First-principles data

polar orthorhombic (Pca21) Hf0.5Zr0.5O2 with Ba on 3.12% of the cation sites and compensating vacancies on 1.56% of the O sites, clamped to the polar phase's (111) plane at -2% biaxial strain, in its own lowest orientation, one quasi-random Zr16Hf15BaO63 cell | GGA-PBEsol (remark: not checked against measurements) | energy above the polar Pca2_1 film: 0.0 meV per formula unit
antipolar orthorhombic (Pbca) HfO2 with Sn on 6.25% of the cation sites, clamped to the polar phase's (111) plane at +2% biaxial strain, in its own lowest orientation, one quasi-random Hf30Sn2O64 cell | r²SCAN (remark: not checked against measurements) | shortest pseudocubic lattice parameter: 5.059 Å | intermediate axis length of the pseudocubic unit cell: 5.102 Å | largest of the three pseudocubic cell lengths: 5.279 Å
amorphous In2O3, reaction In-O + NH3 → In-NH2 + H-O of one molecule with one In-O bond, at one 2.15 Å bond picked for a low product, with the attacked In bonded to 6 O, and the leaving O to 4 In at angles of 95°, 103° and 124° to the bond | transition-state theory on r2SCAN+rVV10 (remark: not checked against measurements; a learned potential made the glass; other bonds change too; may be several orders of magnitude too high; the search is unsure in glasses with a metal; leaves out any barrier to the bond's final parting; no tunnelling or back reaction) | log10 of the first-order rate constant in s⁻¹ at 25 °C for a molecule adjacent to the bond: 0.2 | log10 of the reaction rate per bond in s⁻¹ at 25 °C, in equilibrium with the gas at 1 bar: -24.1
diamond-cubic Ge [Fd-3m], As on Ge's site next to a vacancy of Ge, net spin 1 μB at charge 0 and 0 μB at charge -1 | HSE (remark: the spin is unsure; depends on the cell's size; such energies were too low in their lab check) | classical (Franck-Condon) emission energy for radiative electron capture at charge 0: 0.50 eV | vertical photoionization energy for electron emission from charge state -1: 0.71 eV | classical (Franck-Condon) emission energy for radiative hole capture at charge -1: 0.08 eV | vertical absorption energy for exciting a valence band electron to the defect at charge 0: 0.29 eV